Computed values

lead zirconate titanate 50/50 (Pb2ZrTiO6) (space group Pmm2)
functional: DFT (PBE)
remark: doubtful
conduction-band effective mass: 1.04 m_e

MgNiO2 (space group R-3m), biaxial ε_∥ = -2.4%, (0001) plane
functional: DFT (PBEsol)
conduction-band effective mass: 1.82 m_e

Ga3InN4 (space group P3m1)
functional: DFT (PBEsol)
conduction-band effective mass: 0.11 m_e

Cs2LiScCl6 (space group R-3m)
functional: mBJ
remark: doubtful
conduction-band effective mass: 5.19 m_e

CdZnGeO4 (space group Imma), biaxial ε_∥ = +1.5%, (010) plane
functional: mBJ
conduction-band effective mass: 0.33 m_e

Mo2SeS3, isolated sheet, uniaxially strained by -1.6% along a shortest lattice vector
functional: GFN1-xTB (tight binding)
conduction-band effective mass: 0.56 m_e

Y4AsO4Cl (space group P2/m), uniaxial strain ∥ [010]: +1%, transverse dimensions constant
functional: DFT (PBE)
conduction-band effective mass: 0.71 m_e

Sb2WO6 (space group Aea2), biaxial ε_∥ = +1.5%, (010) plane
functional: DFT (PBEsol)
remark: doubtful
conduction-band effective mass: 1.74 m_e

BaAl2HfO6 (space group R32)
functional: DFT (PBE)
conduction-band effective mass: 0.53 m_e

CdHgBe2S4 (space group P3m1)
functional: DFT (PBEsol)
conduction-band effective mass: 0.19 m_e

sodium indate (NaInO2) (space group R-3m), +1% [11-20] uniaxial strain
functional: revPBE+D3(BJ)
conduction-band effective mass: 0.29 m_e

Hf3ZrO8 (space group Pmm2)
functional: DFT (PBE)
conduction-band effective mass: 1.02 m_e

high-temperature Ru2Ge3, biaxial ε_∥ = +1.5%, (001) plane
functional: DFT-LDA
remark: doubtful: the gap is so narrow that the bands may be inverted
conduction-band effective mass: 2.08 m_e

h-boron nitride (space group P6_3/mmc), biaxial ε_∥ = +2%, (0001) plane
functional: GLLB-SC
conduction-band effective mass: 0.67 m_e

Al2PAs (space group R3m)
functional: DFT (PBEsol)
conduction-band effective mass: 0.31 m_e

Ge4SSeTe2 (space group P1)
functional: DFT-LDA
conduction-band effective mass: 0.15 m_e